hexagonal MgYbGa4 (P-6m2), (11-20) surface plane, film thickness 4.4 Å; r²SCAN (remark: doubtful: the cells may differ in a second way, such as a distortion that only some of them made, so their differences needn't come from the stated change); surface energy: 0.98 J/m2
monoclinic SiGe3C6 (Cm); r²SCAN; mean distance from Si to its 3 nearest neighbours: 1.882 Å; mean distance from Ge to its 3 nearest neighbours: 1.974 Å
BaP10 (Cmc21), Sb substituting for P (site 6 of 8), 1 in 60; r²SCAN; lattice constant a: 6.512 Å; lattice constant b: 12.91 Å; lattice constant c: 12.15 Å; mean distance from the doped site to its 3 nearest neighbours: 2.515 Å; change in volume per atom: 0.998 %
monoclinic CaNi4Al8 (C2/m), neutral H_i, 26 atoms per supercell; r²SCAN; largest shift of a host atom: 0.066 Å
tetragonal CuInSn2 (P4/mmm), Ga_In, dopant: Ga, 12.5%; OFR2 (remark: doubtful: the k-mesh, or the interpolation on it, may be too coarse); density of states within about 0.4 eV of the Fermi level: 0.388 states/eV per atom
trigonal CdZn5Se4Te2 (P31m); Stillinger-Weber (force field); volume: 25.5 Å³/atom
orthorhombic LiAgCuPS4 (Aem2); GGA-PBEsol; energy of mixing from Ag2CuPS4 and Li2CuPS4 in the Aem2 structure: -2.185 meV/atom
tetragonal NiAlNO (P4/nmm), (101) surface plane, film thickness 12.5 Å; DFT-LDA; work function: 4.46 eV
Ba2SrPbSe4 (P2/m), neutral Pb-on-Se antisite (next to 3 Ba, 2 Pb and 1 Sr), 32-atom cell, from the pure elements; r²SCAN; defect formation energy: 4.23 eV
TiTaCo2 (P4/mmm), (110) surface, 4.0 Å film; GGA-PBEsol; density of states within about 0.2 eV of the Fermi level: 0.993 states/eV per atom
tetragonal In4GaP5 (I-4), (100) surface plane, film thickness 18.3 Å; optPBE-vdW (remark: doubtful: it includes the strain energy of another functional's geometry); surface energy: 0.92 J/m2
hexagonal cobalt metal (Co) (P6/mmm), (0001) surface plane, film thickness 8.0 Å; MEAM (force field); surface energy: 1.88 J/m2; vs measured: Co (Fm-3m): mean surface energy = 2.282 J/m² (high temperature, near melting point)
L12-ordered CoPt3, vanadium at the Co position, substitution level 1/8; MACE-MPA-0 (machine-learned potential); substitution energy: -1.75 eV
orthorhombic RhCu5Al6 (Cmmm), (010) surface plane, film thickness 12.6 Å; r²SCAN; density of states within about 0.2 eV of the Fermi level: 0.234 states/eV per atom
Tl2CuAsO4 (P21), neutral Tl vacancy (3-fold site), 32-atom cell; DD-RSH-CAM (remark: doubtful); theoretical widest gap near the Fermi level: 2.428 eV
tetragonal Co4NiIn5 (P4/mmm), (110) surface plane, film thickness 4.4 Å; HSE; work function: 4.22 eV
orthorhombic TaMo (Pmmm), (001) surface plane, film thickness 11.4 Å; GGA-PBEsol; surface energy: 2.84 J/m2
tetragonal Si4C (I41/amd), P_Si (next to 2 C), substitution level 1/40; HSE; density of states within about 0.4 eV of the Fermi level: 0.079 states/eV per atom
MgTe2 (Pnnm), Li substituting for Mg, 1 in 16; GGA-PBEsol; theoretical widest gap near the Fermi level: 0.507 eV; theoretical gap between filled and empty levels: 0.000 eV
cubic Pt7Ni (Fm-3m); r²SCAN; density of states within about 0.4 eV of the Fermi level: 1.265 states/eV per atom; spin polarisation near the Fermi level: -29.36 %; largest spin moment on one atom: 1.128 μB
Pt2PdTe6, slab model of the (11-20) surface, approximately 10 Å in thickness, {10-10}-oriented in the parent hexagonal frame, selenium in place of the outermost tellurium; HSE; density of states within about 0.2 eV of the Fermi level: 0.300 states/eV per atom
orthorhombic MgPb3S2Se2 (Pmm2), neutral V_Pb (site 1 of 3), 32-atom supercell, referenced to the pure elements; GGA-PBEsol; defect formation energy: 2.02 eV
monoclinic Mg3ZnTe4 (Cm); HSE; hole mass (harmonic mean over directions): 0.401 m_e
monoclinic Hf2Ti2S5Se3 (Pm), Bi_Se (site 1 of 3), substitution level 1/6; TM (remark: doubtful: it includes the strain energy of another functional's geometry); substitution energy: 2.27 eV